DFT results

GeSi<sub>2</sub> in Imma, orthorhombic, under 3 GPa pressure / DFT-PBEsol / computed band gap 0.33 eV
2H-ZnS / DFT-PBEsol / static ε<sub>r</sub> 8.9 [observed: ZnS (zincblende, F-43m): static permittivity = 8.1]
Si<sub>6</sub>CSn<sub>5</sub> in Cm, monoclinic, -2.4% axial strain in the [100] direction / PET-OMat-S (machine-learned potential) / volume 22.1 Å³/atom
MoTiS<sub>2</sub>Se<sub>2</sub> in P3m1, trigonal / PBE+D3(BJ) (remark: doubtful) / electronic density of states near the Fermi level (within about 0.2 eV) 0.215 states/eV per atom
TaNb3Co8 in P3m1, spins ferromagnetic / DFT (LDA) / computed band gap 0.00 eV
ordered SrHf<sub>0.5</sub>Ti<sub>0.5</sub>O<sub>3</sub> in I4/m, tetragonal, +2% uniaxial deformation along [110], cell otherwise fixed / DFT-PBE / elastic strain energy 4.138 meV per atom / applied uniaxial stress (σ > 0 for tension) 5.286 GPa
V2TlO5 in Pmn21 / PBE+U / magnetization M 0.12 Bohr magnetons per atom
ordered ZnS<sub>0.5</sub>Se<sub>0.5</sub> in P-4m2, tetragonal, -1.5% uniaxial deformation along [100], cell otherwise fixed / DFT-PBEsol / computed band gap 1.54 eV
Ru / DFT-r2SCAN / electronic density of states near the Fermi level (within about 0.2 eV) 0.786 states/eV per atom / mean Fermi velocity ⟨v<sub>F</sub>⟩ 6.683 10⁵ m/s / isotropic shear modulus μ (Hill approximation) 212.4 GPa / modulus of elasticity (Hill average) 527.5 GPa / elastic constant C<sub>11</sub> 614.1 GPa / elastic constant C<sub>12</sub> 194.0 GPa [observed: shear modulus = 172.7 GPa, Young's modulus = 422 GPa (hcp), C11 = 562.6 GPa (hcp, single crystal, 298 K), C12 = 187.4 GPa (hexagonal, single crystal, 293 K, ultrasonic)]
ordered Si<sub>0.5</sub>Ge<sub>0.5</sub> in I-4m2, tetragonal / DFT-PBEsol / electronic density of states near the Fermi level (within about 0.2 eV) 0.363 states/eV per atom / mean Fermi velocity ⟨v<sub>F</sub>⟩ 13.20 10⁵ m/s
Pb2HfGeN4 in Cm / WC / computed min. direct gap 2.254 eV
Zn2GaAl3O8 in Cm, +2.4% biaxial strain in the (100) plane / SCAN / m<sub>e</sub>* 0.31 mₑ